Calculated properties

According to r2SCAN+rVV10, an SnS-type monolayer of Pb2STe (Pb and S above, Pb and Te below) (uniform polarization reversal at fixed lattice, s is the path length over all atoms) (remark: not checked against measurements) has an energy at reaction coordinate s = 0.82 Å with respect to the initial structure of 24.0 meV per 4-atom cell, an energy at reaction coordinate s = 0.92 Å with respect to the initial structure of 8.8 meV per 4-atom cell and an energy at reaction coordinate s = 1.05 Å with respect to the initial structure of 0.0 meV per 4-atom cell.